Simulation summary

| compound | system | theory | intrinsic atomic orbital charge on Co [e] | mean intrinsic atomic orbital charge per NH2OH ligand [e] | mean intrinsic atomic orbital charge per water ligand [e] | intrinsic atomic orbital charge on the most positive H [e] | spin population on Co |
|---|---|---|---|---|---|---|---|
| [Co(NH2OH)3(H2O)3]²⁺ complex in water | octahedral, quartet, ligand bound by 1 O on N and 2 amine N, protonated at O on N ×2 and amine N; ligand, in any protonation state: hydroxylamine | ωB97M-V/SMD//B3LYP-D4 with no outer waters | 1.38 | 0.12 | 0.09 | 0.437 | 2.76 |